DFT results

| formula | symmetry | case | theory | remark | result |
|---|---|---|---|---|---|
| α-quartz SiO2(0001) slab with geminal silanols at 9.7 per nm² | - | band of the O-H stretch of hydrogen-bonded OH bonded to Si (the higher in wavenumber of 2 such; 2 modes per cell) at the reacting site before the step O-H* + HfCl4 → O-HfCl3* + HCl, 1.4 nm² supercell | r2SCAN+rVV10 | such values missed their lab check in r2SCAN+rVV10 | intensity-weighted band centre (harmonic) 3568 cm⁻¹; harmonic frequency ω of the deuterated analog (D for H) 2600 cm⁻¹ |
| 4H-SiC | P63mc | vanadium (V, which isn't a vacancy) on Si's site next to interstitial H, 4H polytype, charge -1, nearly C3v symmetry, local vibrational mode: the highest of 3, mainly a stretch of V-H | r2SCAN | - | ν_harm 1780 cm⁻¹; wavenumber ν̃ in the harmonic approximation for ²H on the defect's H site 1275 cm⁻¹ |
| hafnium zirconium oxide HfZrO4 | #7 | C at the O position paired with N at the O position, polar orthorhombic phase, Hf and Zr in alternate (001) planes, charge -1, at a 4-fold site of O and a 3-fold site of O, C1 symmetry, local vibrational mode: the only one, mainly a stretch of N-C | PBEsol at r2SCAN's lattice | its lab check passed, but had no case like this | ν_harm 875 cm⁻¹ |
| hydroxylated m-HfO2(-111) surface (OH coverage: 2.3 nm⁻² terminal, 2.3 nm⁻² bridging) | - | band of the O-H stretch of hydrogen-bonded OH bonded to two Hf (the 2nd highest in wavenumber of 3 such; one mode per cell) at the reacting site after the step O-H* + TiCl4 → O-TiCl3* + HCl, 1.3 nm² supercell | rev-vdW-DF2 | such values missed their lab check in r2SCAN+rVV10; the product may have lower forms | ν̃_harm 3062 cm⁻¹ |
| amorphous InGaZnO4 with 6.9 OH per nm² | - | loss peak (mostly the O-H stretch of weakly hydrogen-bonded OH bonded to two Zn) in the infrared difference spectrum (after less before, reacting groups only, field normal to the surface, 20 cm-1 line width) of the step O-SiH3* + H2O → O-SiH2(OH)* + H2 (earlier: SiH3(NiPr2) binds at O-H and loses NiPr2 as HNiPr2), 1.2 nm² cell | r2SCAN+rVV10 | such values missed their lab check in r2SCAN+rVV10; one small patch, and a learned potential made the glass; the product may have lower forms | ν̃_harm 3694 cm⁻¹ |
| p(2×2)-O on Ir(111) at a quarter monolayer in fcc hollows | - | band of the C-C stretch of CH bonded to two C and Ru (mixed with the bend of CH bonded to two C and Ru; the higher in wavenumber of 2 such; 4 modes per cell) at the reacting site after the step RuCp2 → C10H9Ru* + H* (RuCp2 dissociates at a C-H bond of a ring), 1.0 nm² supercell | rev-vdW-DF2 | such values missed their lab check in r2SCAN+rVV10; the product may have lower forms | intensity-weighted band centre (harmonic) 1341 cm⁻¹ |
| bare Si(100), with buckled dimers (p(2×2)) | - | band of the rock of CH3 bonded to C (mixed with the rock of CH3 bonded to N; rock of CH2 bonded to C and N; the higher in wavenumber of 2 such; one mode per cell) at the reacting site after the step Hf(NEtMe)4 → Hf(NEtMe)3* + NEtMe*, 1.2 nm² cell | r2SCAN+rVV10 | the product may have lower forms | ν̃_harm 1227 cm⁻¹ |
| zinc-blende GaP | F-43m | O on P's site next to Si on Ga's site, charge 0, Cs symmetry, local vibrational mode: the highest of 6, shared by the defect's Si and O | RPBE at r2SCAN's lattice | - | vibrational wavenumber in the harmonic approximation using a cell with 64 sites and a single k point 834 cm⁻¹ |
| wurtzite GaN | P63mc | In on Ga's site next to Li on Ga's site, charge -2, Cs symmetry, local vibrational mode: the 4th highest of 9, in a phonon gap | r2SCAN | its lab check passed, but had no case like this | ν_harm 516 cm⁻¹ |
| zinc blende InP | #216 | Be at the In position paired with Mg at the In position, charge 0, Cs symmetry, local vibrational mode: the 6th highest of 11 found about its light atoms, mostly of atoms other than the defect's Be and Mg, in a phonon gap | r2SCAN | its lab check passed, but had no case like this; the defect has a further local mode, which wasn't calculated; further local modes may be missing | ν_harm 272 cm⁻¹ |
| β-Si3N4(0001) surface terminated with 6.0 NH2 and 6.0 NH per nm² | - | band of the antisymmetric Si-N stretch of NH bonded to two Si (one mode per cell) at the reacting site after the step Ru(dmbd)(CO)3 → Ru(dmbd)(CO)2* + CO (dmbd = 2,3-dimethylbutadiene), 1.5 nm² supercell | PBEsol | such values missed their lab check in r2SCAN+rVV10; the product may have lower forms | ν̃_harm 909 cm⁻¹ |
| (2×1)-reconstructed Ge(100) surface with each dimer capped by one SH and one H and all SH on the same side of the row | - | band of the umbrella of CH3 bonded to Si (3 modes per cell) at the reacting site after the step S-H* + SiMe3(NMe2) → S-SiMe3* + HNMe2, 1.3 nm² supercell | r2SCAN+rVV10 | the product may have lower forms | intensity-weighted band centre (harmonic) 1263 cm⁻¹; harmonic frequency ω of the deuterated analog (D for H) 1005 cm⁻¹ |